{"compound": "InP", "system": "germanium substituting for phosphorus, charge -1, atom: P with 4 In at 2.54 to 2.58 Å, 4.2 Å from the defect", "method": "HSE06 ΔSCF on r2SCAN geometries", "remark": "such values missed their lab check, which had only other elements; one k-point can split like atoms by about 0.3 eV", "core-level P 2p binding-energy shift (relative to the perfect crystal) [eV]": -0.30}
{"compound": "4H-SiC", "space_group": "P6_3mc", "system": "complex formed by phosphorus substituting for silicon and nitrogen substituting for carbon, 4H polytype, charge 0, on the C site with 4 Si at 1.88 to 1.90 Å and the Si site with 4 C at 1.88 to 1.89 Å, atom: P with 3 C at 1.80 to 1.81 Å and 3 Si at 2.50 to 2.52 Å, part of the defect", "method": "HSE06 ΔSCF on r2SCAN geometries", "remark": "such values missed their lab check, which had only other elements", "core-level P 2p binding-energy shift (relative to P on Si's site at charge +1) [eV]": -2.25}